PET-OMAD-S (machine-learned potential) run on tetragonal HfNbRh₆ [P4/mmm, tetragonal] finished: average volume per atom = 14.5 Å³/atom
GGA-PBEsol run on tetragonal Zr₂TaSi₂ [P4/mbm, tetragonal] finished: average volume per atom = 17.2 Å³/atom